First-principles data

Within DFT (r2SCAN), polar o-HfO2 co-doped with cation-site Gd (3.12%) and anion-site F (1.56%) (unstressed, one Hf31GdO63F SQS, uniform polarization inversion, SA-type oxygen displacement across the cation planes, Pbcm structure on the path) (remark: not checked against measurements) is found to have an energy barrier to polarisation reversal, ΔEb of 176.5 meV per formula unit, an energy offset of the reversed-polarization state from the starting state, without dopant migration of -0.1 meV per formula unit and a spontaneous polarization Ps (half the switched charge along c) of 68.2 μC cm⁻². Within transition-state theory on r2SCAN+rVV10, bis(ethylcyclopentadienyl)ruthenium adsorbed on a full inhibitor layer of butylphosphonic acid (bound by BuPO3H2 + OH* → PC4H10O3* + H2O; 5.4 per nm²) on a-Al2O3 with an OH site density of 7.2 sites/nm² (surface cell area 1.11 nm², p = 10 Pa) (remark: not checked against measurements; one patch of a glass that a learned potential made; the reference layer relaxed to a lower form; the slab has a lower form; with estimated vibrations) is found to have a log10(equilibrium coverage) of the molecularly adsorbed species at 250 °C, as a fraction of sites and with reactions neglected of -8.1.